Computed values

With r2SCAN+D3(BJ)-ATM+SOC, we obtain for Se substituting for Te in ZrTe [P-6m2] (1 in 18) a density of states N(E) averaged over approximately EF ± 0.4 eV of 0.223 states/eV per atom.
With r²SCAN, we obtain for Na2RuF6 [P-31m] (remark: doubtful: the run may have ended in a false, metastable or unconverged electronic or spin state) a density of states N(E) averaged over approximately EF ± 0.4 eV of 0.341 states/eV per atom and a spin polarization P close to the Fermi level of -100 %.